monoclinic Zr4V4SiGe3 (Pm) / r2SCAN+SOC / formation energy from the elements -0.73 eV/atom
tetragonal Ti5N4 (I4/m) / MACE-MPA-0 (machine-learned potential) / formation energy from the elements -1.68 eV/atom